- monoclinic Cs2Sr3I8 in C2/m: r²SCAN+SOC VB spin splitting 0.00 meV, spin-splitting parameter α of the valence band 0.00 eV Å, CB spin splitting 0.00 meV, k-linear conduction-band spin-splitting coefficient 0.00 eV Å
- trigonal ordered LiSr0.5Ca0.5Bi in P-3m1: r²SCAN+SOC VB spin splitting 0.00 meV, spin-splitting parameter α of the valence band 0.00 eV Å, CB spin splitting 0.00 meV, k-linear conduction-band spin-splitting coefficient 0.00 eV Å
- Cs2LiSbCl6 in Fm-3m: r²SCAN+SOC VB spin splitting 0.00 meV, spin-splitting parameter α of the valence band 0.00 eV Å, CB spin splitting 0.00 meV, k-linear conduction-band spin-splitting coefficient 0.00 eV Å
- trigonal CsBaYCl6 in P-31c: r²SCAN+SOC VB spin splitting 0.00 meV, spin-splitting parameter α of the valence band 0.00 eV Å, CB spin splitting 0.00 meV, k-linear conduction-band spin-splitting coefficient 0.00 eV Å
- monoclinic Ge3Se2I2 in C2/m: r²SCAN+SOC VB spin splitting 0.00 meV, spin-splitting parameter α of the valence band 0.00 eV Å, CB spin splitting 0.00 meV, k-linear conduction-band spin-splitting coefficient 0.00 eV Å
- Cs3Rb3Te2Se4 in P-62m: r²SCAN+SOC VB spin splitting 0.00 meV, CB spin splitting 0.00 meV
- Li2YbGeOS3 in Cm: r²SCAN+SOC VB spin splitting 14 meV, CB spin splitting 15 meV, k-linear conduction-band spin-splitting coefficient 0.17 eV Å
- monoclinic Rb2Tl2ZnF6 in C2/m: r²SCAN+SOC VB spin splitting 0.00 meV, spin-splitting parameter α of the valence band 0.00 eV Å, CB spin splitting 0.00 meV, k-linear conduction-band spin-splitting coefficient 0.00 eV Å
- triclinic C18H12Lu2O14 in P-1: r²SCAN+SOC VB spin splitting 0.00 meV, spin-splitting parameter α of the valence band 0.00 eV Å, CB spin splitting 0.00 meV, k-linear conduction-band spin-splitting coefficient 0.00 eV Å
- C15H14O4S in P-1: r²SCAN+SOC VB spin splitting 0.00 meV, spin-splitting parameter α of the valence band 0.00 eV Å, CB spin splitting 0.00 meV, k-linear conduction-band spin-splitting coefficient 0.00 eV Å
- trigonal Li3LuAs2 in P-3m1: r²SCAN+SOC VB spin splitting 0.00 meV, spin-splitting parameter α of the valence band 0.00 eV Å, CB spin splitting 0.00 meV, k-linear conduction-band spin-splitting coefficient 0.00 eV Å
- tetragonal Nb2RuPdSn2 in I-42d: r²SCAN+SOC VB spin splitting 26 meV, CB spin splitting 15 meV